Calculated properties

formula  space group  case  theory  remark  result
AgAl<sub>2</sub>AuO<sub>4</sub>  No. 5  -  rev-vdW-DF2  -  atomic volume 16.5 Å3/atom
WVSTe3  P3m1  spins ferromagnetic  MGGAC  -  density of states N(E) averaged over approximately E<sub>F</sub> ± 0.4 eV 0.212 states/eV per atom; spin polarisation near the Fermi level 22.76 %; maximum site-projected spin moment 1.239 Bohr magnetons
NiSi<sub>4</sub>TiW<sub>2</sub>  No. 6  [010] axis strained uniaxially by +2.4%  r²SCAN+rVV10  -  calculated E<sub>g</sub> 0.00 eV
Ag<sub>2</sub>Br<sub>4</sub>CsTl  No. 23  -  HSE  -  formation energy -1.00 eV atom⁻¹
CdGeLi<sub>2</sub>Se<sub>3</sub>Te  No. 8  -  MACE-MPA-0 (machine-learned potential)  without LO-TO splitting  highest Γ-point phonon frequency 334 cm^-1
BaCd<sub>2</sub>K<sub>2</sub>S<sub>4</sub>  No. 12  -  HSE  -  formation energy -1.25 eV atom⁻¹
La<sub>6</sub>MoO<sub>12</sub>  No. 148  -  DD-r²SCANH  -  calculated E<sub>g</sub> 4.26 eV
Sc4CoAu2Ga  R-3m  -  r²SCAN+rVV10  -  atomic volume 18.0 Å3/atom